| formula | space group | functional | density ρ [g/cm^3] | mean distance to the closest neighbouring atom [Å] | unit-cell edge length a [Å] | b-axis length [Å] | c [Å] | conventional-cell β [deg] |
|---|---|---|---|---|---|---|---|---|
| ordered HgS₀.₄Se₀.₆ | Cm | DFT-r2SCAN | 7.673 | 2.609 | 14.29 | 4.308 | 10.55 | 119.6 |